Calculations on Pd6Co (C2/m) with r²SCAN yield an average DOS within approximately ±0.2 eV of the Fermi level of 0.975 states/eV per atom, a spin polarization P close to the Fermi level of -58.65 % and a largest single-site spin moment (m_max) of 2.366 μ_B.
Calculations on Nb2Pd3Ag (P4mm, No. 99) (in the Hf2Pd3Ag lattice) with r²SCAN yield an average DOS within approximately ±0.2 eV of the Fermi level of 0.688 states/eV per atom, an elastic stiffness c11 of 152.8 GPa, an elastic stiffness c12 of 175.7 GPa, an elastic stiffness c13 of 104.5 GPa, an elastic stiffness c33 of 216.6 GPa and an elastic stiffness c44 of 56.73 GPa.